DFT results

- rhombohedral InTeS2(11-20) slab (R-3m, No. 166), 3.8 Å film: HSEsol (remark: doubtful: it includes the strain energy of another functional's geometry) surface energy 0.2 J/m²
- hexagonal Sc3Cu3SiGe2(10-10) slab (P-62m, No. 189), 5.6 Å film: r2SCAN surface energy 1.8 J/m²
- tetragonal SrAg2GaSi(100) slab (I4mm, No. 107), 8.9 Å film: PBEsol surface energy 1.0 J/m²
- MgPt3 (Pm-3m), (111) surface, 9.0 Å film: HSE06 (remark: doubtful: it includes the strain energy of another functional's geometry) surface energy 1.6 J/m²